Calculated properties

rev-vdW-DF2 run on MnP-type PdSi [Pnma, #62], gold substitutional on palladium (Au_{Pd}), 1 out of 16 finished: DOS within ~0.4 eV of E_F = 0.284 states/eV per atom
vdW-DF-cx run on RuNi [R-3m, #166], neutral nickel-on-ruthenium antisite (Ni_{Ru}), 32 atoms/cell finished: DOS within ~0.4 eV of E_F = 1.504 states/eV per atom
r²SCAN run on Ta2WNb3C3N3 [P31m, #157] finished: DOS within ~0.4 eV of E_F = 0.342 states/eV per atom
PBE+D3(BJ) run on MoTe2 [P2_1/m, #11] finished: DOS within ~0.4 eV of E_F = 0.367 states/eV per atom
PBEsol run on ZrNiAl-type YPdAl finished: DOS within ~0.4 eV of E_F = 0.652 states/eV per atom
RPBE run on Li2PdPt2SN8 [C2/m] finished: DOS within ~0.4 eV of E_F = 0.574 states/eV per atom
PBEsol run on cubic perovskite BaMoO3 [Pm-3m], N substituting for O, 4.17% N finished: DOS within ~0.4 eV of E_F = 0.346 states/eV per atom
PBEsol run on L12 Fe3Pt [Pm-3m, #221], lead substitutional on platinum (Pb_{Pt}), with 12.5% lead finished: DOS within ~0.4 eV of E_F = 1.175 states/eV per atom, spin polarization near the Fermi level = -33.02 %, total magnetization of the cell = 64.24 μB, max. atomic spin moment m_s = 2.572 μB
LDA run on CdCu3S4 [P3m1] finished: DOS within ~0.4 eV of E_F = 0.618 states/eV per atom
PBEsol run on YNi2 [Fd-3m, #227] finished: DOS within ~0.4 eV of E_F = 0.660 states/eV per atom
PBE run on HfTaSi [Fmmm] finished: DOS within ~0.4 eV of E_F = 0.531 states/eV per atom
optB88-vdW run on NiAl [P4/mmm, #123], iron substitutional on nickel (Fe_{Ni}), -1% equibiaxial strain parallel to (001), Fe doping level 12.5% finished: DOS within ~0.4 eV of E_F = 0.488 states/eV per atom, spin polarization near the Fermi level = -1.23 %, total magnetization of the cell = 1.016 μB, max. atomic spin moment m_s = 0.795 μB
r²SCAN run on Sn7GeSi4C4 [Cm, #8] finished: DOS within ~0.4 eV of E_F = 0.311 states/eV per atom, mixing enthalpy with respect to Pmn21 Ge2SiC and Pmn21 Sn2SiC = 0.242 meV per atom
PBE run on NbSSe, 2D form (remark: doubtful) finished: DOS within ~0.4 eV of E_F = 0.648 states/eV per atom
PBEsol run on TaMnSi [P31m, #157], gallium substitutional on silicon (Ga_{Si}) (next to 6 Mn and 3 Ta), 1 out of 9 finished: DOS within ~0.4 eV of E_F = 0.686 states/eV per atom, spin polarization near the Fermi level = 12.31 %, total magnetization of the cell = 4.513 μB, max. atomic spin moment m_s = 0.913 μB
PBEsol run on La2Sn [P6_3/mmc, #194] (remark: doubtful) finished: DOS within ~0.4 eV of E_F = 1.378 states/eV per atom